Simulation summary

Formula & System & Functional & Remark & Segregation-induced change in ideal GB tensile strength relative to the clean GB [%] \\
\hline
Sn substituting for Au at the Σ9 (221)[1-10] symmetric tilt grain boundary in fcc Au & one Sn atom per 0.51 nm² of boundary, pulled along its normal at 0 K with the lateral lattice held, 76-site bicrystal 5.8 Å across at its narrowest with boundaries 13 Å apart & RPBE & not checked against measurements; too small to tell from the scatter between runs & 0.8 \\